Calculated properties

an O vacancy holding one H in amorphous InGaZnO4 (cooled at 270 K/ps), charge 0, with H bonded to Ga at 1.62 Å, In at 2.14 Å, and 2.78 Å from the nearest O by r²SCAN (remark: a learned potential made the glass) -> q_Bader(H) -0.45 e